{"compound": "hcp Mg", "space_group": "P63/mmc", "system": "(0001) surface, 12.8 Å film", "method": "GGA-PBEsol", "work function [eV]": 3.75, "measured": "work function 3.86 eV (hcp, (0001) face)"}
{"compound": "W2Re (001) surface", "space_group": "Fmmm, no. 69", "system": "film thickness 13.3 Å", "method": "GGA-PBEsol", "work function [eV]": 5.04}
{"compound": "perovskite CaRuO3 (100) surface", "system": "film thickness 11.1 Å", "method": "GGA-PBEsol", "work function [eV]": 4.61}
{"compound": "WMo2", "system": "(110) surface slab, thickness: approx. 9 Å", "method": "r2SCAN+SOC", "work function [eV]": 4.75}
{"compound": "CoNiSi2 (001) surface", "space_group": "P2_1, no. 4", "system": "film thickness 13.3 Å", "method": "AM05", "work function [eV]": 4.65}
{"compound": "Ti2NiSn (100) surface", "space_group": "Ama2, no. 40", "system": "film thickness 4.6 Å", "method": "PW91", "work function [eV]": 3.96}
{"compound": "NiPS3", "space_group": "C2/m", "system": "sheet, 2 layers", "method": "DFT-LDA", "remark": "not the ground state; doubtful", "work function [eV]": 5.12}
{"compound": "Nb2CSb MAX phase (11-20) surface", "system": "film thickness 5.0 Å", "method": "r²SCAN", "work function [eV]": 4.07}
{"compound": "MoGeSi (100) surface", "space_group": "I4mm, no. 107", "system": "film thickness 11.5 Å", "method": "GGA-PBEsol", "work function [eV]": 4.79}
{"compound": "Hf2CN (110) surface", "space_group": "P4/mmm, no. 123", "system": "film thickness 9.1 Å", "method": "GGA-PBE", "work function [eV]": 2.50}
{"compound": "MoNi", "space_group": "P4/mmm", "system": "(110) surface, 5.5 Å film", "method": "rSCAN", "work function [eV]": 4.36}
{"compound": "TiNbGe2 (010) surface", "space_group": "Cmmm, no. 65", "system": "film thickness 4.7 Å", "method": "GGA-PBE", "work function [eV]": 3.47}
{"compound": "TaWMo", "space_group": "P3m1", "system": "(11-20) surface, 9.1 Å film", "method": "GGA-PBE", "work function [eV]": 4.59}
{"compound": "HfSnS2Se2", "space_group": "Pm, no. 6", "system": "2D sheet, layer count 3", "method": "DFT-LDA", "remark": "doubtful", "work function [eV]": 6.08}
{"compound": "zinc-blende TlBi (110) surface", "system": "film thickness 14.5 Å", "method": "r2SCAN+SOC", "work function [eV]": 4.04}
{"compound": "PdNiGe2 (010) surface", "space_group": "P2_1/m, no. 11", "system": "film thickness 3.5 Å", "method": "GGA-PBEsol", "work function [eV]": 4.64}